formula & space group & system & method & remark & result \\
\hline
orthorhombic PtRuS₄ & No. 65 & 6 GPa & DFT (PBEsol) & - & longest Ru bond length in the first coordination shell 2.307 angstrom; volumetric change -3.763 % \\
orthorhombic K₂PO₃F & No. 62 & +2.4% [100] uniaxial strain, lateral dimensions fixed & r2SCAN meta-GGA & - & average nearest-neighbor distance 1.868 angstrom; d_min(P–first shell) 1.505 angstrom; longest P bond length in the first coordination shell 1.653 angstrom \\
Rb2MnTe2 & Ibam & +4.5% shear strain between [001] and [100] & DFT (PBEsol) & - & computed bandgap 0.7 eV \\
rhombohedral GaSc₂Y₂N₅ & No. 160 & (0001) biaxial strain, ε = -2% & DFT (PBEsol) & doubtful: the gap is so narrow that the bands may be inverted & electron band mass 0.25 m_e \\
TiSnS3Te & P3m1 & - & PBE+D3(BJ) & - & enthalpy of formation -0.8 eV/atom \\
trigonal Sr₂H₃I & No. 164 & -1% strain applied along the [11̄00] axis & DFT-LDA & - & hole conductivity effective mass (directional harmonic mean) 0.263 m_e; strain energy E_s 0.419 meV atom⁻¹; σ (uniaxial, tension positive) -0.632 GPa \\
B2 AlRu & No. 221 & -1.2% strain applied along the [110] axis & WC+SOC & - & DOS near E_F (about ±0.2 eV) 0.788 states/eV per atom; mean magnitude of the group velocity on the Fermi surface 5.470 10⁵ m/s \\
cubic perovskite RuBaO₃ & No. 221 & - & DFT (PBEsol) & - & enthalpy of formation -1.9 eV/atom \\